{"compound": "VFe2Pt", "space_group": "P4/mmm", "method": "r2SCAN", "ħω_p (intraband, unscreened) [eV]": 4.39, "unscreened plasma energy (minimum over polarisation directions) [eV]": 4.09, "first (lowest) plasmon energy [eV]": 11.37, "opaque-surface solar absorptance α_sol [%]": 39, "daylight transmittance of a 10 nm film [%]": 10, "spectral width of the indefinite-permittivity range [eV]": 0.00}
{"compound": "Sc3Hf2Sb3", "space_group": "#193", "method": "r2SCAN", "ħω_p (intraband, unscreened) [eV]": 3.26, "unscreened plasma energy (minimum over polarisation directions) [eV]": 2.71, "first (lowest) plasmon energy [eV]": 16.65, "opaque-surface solar absorptance α_sol [%]": 49, "daylight transmittance of a 10 nm film [%]": 35, "spectral width of the indefinite-permittivity range [eV]": 0.00}
{"compound": "ScPd2Sb", "space_group": "#225", "method": "r2SCAN", "ħω_p (intraband, unscreened) [eV]": 3.44, "first (lowest) plasmon energy [eV]": 13.37, "localised surface plasmon Q factor (−ε_1/ε_2) for 633 nm light": 0.36, "opaque-surface solar absorptance α_sol [%]": 49, "daylight transmittance of a 10 nm film [%]": 31, "mean imaginary part of the interband dielectric function from 800 to 2500 nm": 19}
{"compound": "BaMgAg2Zn", "space_group": "Imm2", "method": "r2SCAN", "ħω_p (intraband, unscreened) [eV]": 4.69, "unscreened plasma energy (minimum over polarisation directions) [eV]": 4.47, "first (lowest) plasmon energy [eV]": 8.26, "localised surface plasmon Q factor (−ε_1/ε_2) for 633 nm light": 1.1, "opaque-surface solar absorptance α_sol [%]": 26, "daylight transmittance of a 10 nm film [%]": 38}